alpha-quartz SiO2 (P3221), Ir on Si's site, net spin 2 μB at charge -1 and 1 μB at charge -2; HISS (remark: this method missed its lab check); transition level ε(−1/−2) measured from the VBM: 7.19 eV; transition level ε(−1/−2) measured down from the CBM: 1.78 eV
Pd2Y3Si3 (Cmcm), relaxed using the r2SCAN functional, a the shortest axis and c the longest; r2SCAN; G/A (ballistic) across (111): 0.261 ×10¹⁵ S/m²
Cu(110) slab, initially bare, with O surface coverage of 5.6 atoms per square nanometre, reaction 1/2 O2(g) → O(surface), in-plane supercell area: 0.72 nm2; r²SCAN+rVV10 (remark: this method missed its lab check; a rebuilt layer, which a real surface needn't reach); average ΔE of reaction over the coverage range from zero to the present coverage: -2.20 eV; coverage-averaged reaction energy, 2.8 nm⁻² → this coverage: -2.36 eV
titanium mononitride (Fm-3m), surface step with line direction [010] on the (100) plane, unreconstructed, monatomic step, from vicinal (601), terrace width 12.6 Å; r²SCAN+rVV10 on rescaled PBEsol geometries (remark: rough, as it depends on the slab's thickness; such dipoles came out smaller than the few measured ones); step-induced dipole moment μ per edge repeat (μ > 0 lowers the work function): -0.002 D
O-covered Mo(110) (0.50 ML, threefold sites, 2×1), surface O atom (bonded to 3 Mo, and to Hf of the adsorbate; 0.1 Å above the adsorbate-free surface's top heavy atom; one of 2 alike) beside intact adsorbed HfBr4, θ = 0.89 nm⁻²; r²SCAN+rVV10 (remark: partly dissociated, with a bond stretched by over 18%); shortest O–Mo bond: 2.04 Å; distance from O to its farthest bonded Mo neighbor: 2.21 Å; r(O_surf–Hf_ads): 2.01 Å
the aqueous cleavage of the Si-O bond of Si(OSiH3)2(OCH3)-OSiH3 (a cluster model of SiO2) by water, 3 further explicit waters, in pure water, associative path; LC-ωPBE-D3(BJ)/SMD//B3LYP-D4 (remark: this method missed its lab check); Gibbs free energy of the product complex relative to the separated reactants at 25 °C: 31.4 kJ mol⁻¹
F-43m InP host with tellurium incorporated at 1.56% of the phosphorus lattice positions (3.1×10²⁰ cm⁻³), periodic impurity array (q = 0), undoped r2SCAN+rVV10 latt. params., w/o SOC; TASK on r²SCAN geometries (remark: not checked against measurements; the sampled k-points may miss some valleys); E_F − E_CBM of the pure host at equal electron concentration with a homogeneous compensating background charge: 0.643 eV
isolated slab with 5 metal-atom layers built from bulk P42/nmc HfO2 in the (101) orientation, orientation referred to a 3.6 Å × 3.6 Å × 5.2 Å cell, in-plane strain ε_xx = ε_yy = +3%, uncovered faces, symmetry kept fixed; r²SCAN on r²SCAN+rVV10 geometries (remark: not checked against measurements); relative energy of the identically strained bulk counterpart (unstrained monoclinic P21/c bulk taken as zero): 178.3 meV per cation
Zr5Sn3B (P63/mcm), r2SCAN structure; HSE06 + Boltzmann transport with a constant mean free path (remark: the same calculation in r2SCAN missed its lab check; the mean Hall coefficient's sign depends on the scattering that is assumed; so anisotropic that a polycrystal's value can lie far from the mean); weak-field ordinary Hall coefficient at 295 K with the magnetic field along the a axis: -4.02 ×10⁻¹⁰ m³/C; low-field ordinary R_H (295 K, H ∥ c): -0.599 ×10⁻¹⁰ m³/C; 295 K ordinary Hall coeff. (low field, avg. over directions, − for electrons, + for holes): -2.88 ×10⁻¹⁰ m³/C
the reaction Rh(CH3)(PF3)2* + H* → Rh(PF3)2* + CH4* on Al/Rh-terminated RhAl(110); optB88-vdW//rev-vdW-DF2 (remark: the same calculation in rev-vdW-DF2 missed its lab check); activation energy relative to the separately adsorbed reactants: 0.46 eV
CH3F/Al3Ti(110) (Al-terminated); rev-vdW-DF2 (remark: this method missed its lab check); E_ads (negative if bound): -0.24 eV; ΔE_form with CH4, HF and H2 gases as the energy reference: 0.87 eV
amorphous InGaZnO4 (cooled at 270 K/ps), O atom (neighbours Ga at 1.87 Å (which has 4 O), Ga at 2.09 Å (5 O), Zn at 2.15 Å (4 O), Zn at 2.29 Å (5 O), In at 2.32 Å (6 O)), defect-free, quenched sample 4, rearranged to a lower form, 1 eV broadening, energy scale calibrated to ZnO's measured peak; LAK with a full core hole on r²SCAN geometries (remark: not checked against measurements; a learned potential made the glass); σ_peak (O K-edge absorption, 1st of 3 peaks): 1.35 Mb; O K-edge XAS peak cross-section (peak 2 of 3): 0.88 Mb; O K-edge XAS peak height (absolute cross section, 3rd of 3 peaks): 0.65 Mb